| formula | symmetry | theory | shear modulus [GPa] | Young's modulus [GPa] |
|---|---|---|---|---|
| La$_2$AcS$_4$ (lanthanum actinium sulfide) | Cmcm, no. 63 | PBEsol | 29 | 76 |
| monoclinic LuP2O2N3 | P21/c, #14 | r2SCAN | 94 | 237 |
| CuCo2O4H | R-3m | r2SCAN+U | 76 | 205 |
| Ag$_2$Ta$_4$O$_{11}$ (silver tantalum oxide) | R$\bar{3}$c, no. 167 | r2SCAN+rVV10 | 55 | 152 |
| HgInAsSe | R3m, no. 160 | r2SCAN+rVV10 | 21 | 55 |
| Rb-Co-Ga compound Rb$_2$Co$_3$Ga$_{13}$ | Pmma, no. 51 | r2SCAN+rVV10 | 37 | 90 |
| cubic Cu$_2$O(SeO$_3$) | - | r2SCAN+U | 28 | 75 |
| Ca$_3$MgCdO$_5$ (calcium magnesium cadmium oxide) | Cm, no. 8 | r2SCAN | 77 | 192 |
| MnSi$_2$ (manganese silicide) | C2/m, no. 12 | r2SCAN | 150 | 362 |
| Mo$_9$O$_{23}$F$_8$ | P1, no. 1 | r2SCAN+U+rVV10 | 23 | 53 |
| YSnSi | Cmcm | r2SCAN | 46 | 115 |
| Ca$_5$Al$_6$V$_4$O$_{24}$ (calcium aluminum vanadium oxide) | I4$_1$22, no. 98 | r2SCAN | 77 | 193 |
| Nb-Re-Ru-Au compound Nb$_2$ReRuAu$_2$ | Pmma, no. 51 | r2SCAN | 50 | 140 |
| Nb-Ni-Pd compound Nb$_2$Ni$_3$Pd$_3$ | P2$_1$/m, no. 11 | r2SCAN | 88 | 233 |
| Sr-Ni-Pt-Zn compound Sr$_5$NiPt$_2$Zn$_2$ | Cmcm, no. 63 | r2SCAN | 19 | 48 |
| CuReO$_4$ (copper rhenium oxide) | P2/c, no. 13 | r2SCAN+U+rVV10 | 33 | 90 |
| Tl$_4$AlBr$_3$Cl$_4$ | P6$_3$, no. 173 | r2SCAN+rVV10 | 7 | 17 |
| LaSi$_2$ (lanthanum silicide) | P6/mmm, no. 191 | r2SCAN+rVV10 | 26 | 70 |
| CuSc$_2$Ti$_5$O$_{14}$ (copper scandium titanium oxide) | P$\bar{1}$, no. 2 | r2SCAN+U | 58 | 155 |
| Tl15Sr16AuBr32Cl16 | P2 | r2SCAN | 8 | 21 |
| MgSiP2 | Pna21 | r2SCAN | 37 | 96 |
| Ta$_2$CH | P3m1, no. 156 | r2SCAN | 127 | 327 |
| Ag3Po2 | P21/m | r2SCAN | 9 | 24 |
| Cs$_2$Ir$_5$O$_{10}$ (cesium iridium oxide) | P$\bar{1}$, no. 2 | r2SCAN | 24 | 65 |